DFT results

ZnCu2SrOSe2 (C2), spin polarisation off | DFT (r2SCAN) | E_f: -1.14 eV per atom
GaNiPu (P-62m) | DFT (r2SCAN) | E_f: -0.51 eV per atom
InAg2Li2 (P41212) | DFT (r2SCAN) | E_f: -0.21 eV per atom
SrSiH2 (Pnma) | DFT (r2SCAN) | E_f: -0.44 eV per atom
Lu2CI2 (P3m1) | r2SCAN+rVV10 | E_f: -1.11 eV per atom
VKSe2 (Immm) | r2SCAN+rVV10 | E_f: -1.09 eV per atom
K3YF6 (potassium hexafluoroyttrate) (Fm-3m) | r2SCAN+rVV10 | E_f: -3.52 eV per atom
PdHgTl2F6 (C2/m) | DFT (r2SCAN) | E_f: -1.69 eV per atom
Sr2FeNbO6 (strontium iron niobate) (Cmmm) | r2SCAN+U | E_f: -2.92 eV per atom
BiLuTeS2 (R3m) | r2SCAN+rVV10 | E_f: -1.27 eV per atom
BeCO3 (beryllium carbonate) (Pma2) | r2SCAN0 | E_f: -2.09 eV per atom; vs lab value: BeCO3 (phase not stated): formation enthalpy = -234.6 kcal/mol, or -2.035 eV/atom (298 K)
RuAsP (Pmn21) | DFT (r2SCAN) | E_f: -0.56 eV per atom
Bi2PtK2 (Cmcm) | r2SCAN+rVV10 | E_f: -0.42 eV per atom
IrLi2 (P-3m1) | DFT (r2SCAN) | E_f: -0.15 eV per atom
CsAsF6 (R-3) | PBE0 | E_f: -2.58 eV per atom
RaBaPbTeO6 (R3) | hybrid DFT (HSE06) | E_f: -1.85 eV per atom
Zr6TiMo9Si2 (P-3m1) | DFT (PBE) | E_f: -0.27 eV per atom
AlAsO4 (P21212) | DFT (r2SCAN) | E_f: -2.11 eV per atom; vs lab value: AlAsO4 (P3121): formation enthalpy = -1431.1 kJ/mol (298.15 K)
GaNi5Ca2 (P-3m1) | r2SCAN+rVV10 | E_f: -0.18 eV per atom
Cu2Pt5Mn3 (P4/m) | DFT (r2SCAN) | E_f: -0.54 eV per atom
AuSr2N (Cmcm) | DFT (PBE) | E_f: -0.63 eV per atom
RbFe3O5 (R32) | DFT (r2SCAN) | E_f: -1.69 eV per atom
Ag2S (disilver sulfide) (P42/nnm) | r2SCAN+D4 | E_f: -0.06 eV per atom; vs lab value: Ag2S (α orthorhombic, P21/c): formation enthalpy = -32.59 kJ/mol (298.15 K)
BaTl2Te2 (R-3m) | r2SCAN+rVV10 | E_f: -1.03 eV per atom
HfRu9 (Pmma) | DFT (r2SCAN) | E_f: -0.06 eV per atom
Pt2RbS2 (P-6m2) | HSEsol | E_f: -0.70 eV per atom
Cs2NiH4 (I4/mmm) | DFT (r2SCAN) | E_f: -0.25 eV per atom
Pt3V2 (I4/mmm) | r2SCAN+D4 | E_f: -0.60 eV per atom
AgBaP (P-6m2) | DFT (r2SCAN) | E_f: -0.87 eV per atom
HgIr2O6 (C2/m) | DFT (r2SCAN) | E_f: -0.66 eV per atom
Sr2NiWO6 (strontium nickel tungstate) (P2) | r2SCAN+U | E_f: -2.36 eV per atom
CsAg2P4 (I4/mmm) | DFT (r2SCAN) | E_f: -0.22 eV per atom